Calculated properties

an O vacancy with added N near the interface of amorphous Al2O3 on amorphous In3GaZn2O8, 2.6 Å into the amorphous In3GaZn2O8 from interface 1 by HSE06 (remark: one site in one model; one charge is only metastable; the glass itself may hold the carrier; the defect moves or rebonds away from this site; includes a wider rearrangement of the stack; this method missed its lab check) => +3/+2 CTL referenced to the VBM of amorphous In3GaZn2O8 2.36 eV
N on O's site near the interface of amorphous HfO2 on amorphous In3GaZn2O8, 2.6 Å into the amorphous In3GaZn2O8 from interface 1 by HISS (remark: one site in one model; a metastable level in HSE06; the glass itself may hold the carrier; includes a wider rearrangement of the stack; the same calculation in HSE06 missed its lab check) => +1/0 CTL referenced to the VBM of amorphous In3GaZn2O8 2.38 eV